{"formula": "monoclinic Sc5Tc2O12", "sg": "C2/m, monoclinic", "xc": "r2SCAN", "electron effective mass [electron masses]": 2.70}
{"formula": "tetragonal NaH4F5", "sg": "I41/a, tetragonal", "xc": "r2SCAN", "distance to the next valence band [eV]": 0.00}
{"formula": "orthorhombic LaAg2SbSe4", "sg": "Imma, orthorhombic", "xc": "HSE06", "calculated band gap [eV]": 0.63}
{"formula": "monoclinic KRaSiO3(OH)", "sg": "P21, monoclinic", "xc": "r2SCAN", "electron density of states mass [m_e]": 0.43, "effective density of conduction states at 300 K [per cm³]": 7e+18, "distance to the next conduction band [eV]": 1.53, "hole mass [m_e]": 6.5, "hole density of states mass [m_e]": 10, "effective density of valence states at 300 K [per cm³]": 8.2e+20}